Computed values

Task: estimate the r2SCAN+rVV10 result for an F atom (bonded to 2 In of the surface) of reacted ClF3 (split into Cl (on As and In), F (on Ga), F (on In) and F (on Ga and In)) on clean In0.5Ga0.5As(110) surface (surface coverage 0.69 nm⁻²) (remark: the alloy is an ordered stand-in; other products may be lower).
Answer: minimum F–In bond distance to the substrate 2.09 Å, maximum bond length r_max(F–In_surf) 2.11 Å and vertical offset Δz from the highest non-H atom of the pre-adsorption surface -1.2 Å